Computed values

According to HSE06 on r²SCAN geometries, a Zn atom (bonded to 4 O; 3.82 Å from the defect) at an O vacancy holding one H (charge -1; as H on metal; the missing O was bonded to 4 Zn; nearest metals Zn at 1.6 Å, Zn at 1.8 Å, Zn at 1.8 Å, Zn at 2.5 Å and Zn at 3.4 Å) in a-GaZnO (Ga:Zn = 1:5) (remark: such values missed their lab check; a learned potential made the glass; metals trap two of the electrons, and in HSE06 such forms are almost never as stable as charge +1) has a ⁶⁷Zn quadrupolar coupling constant C_Q of -15.1 MHz.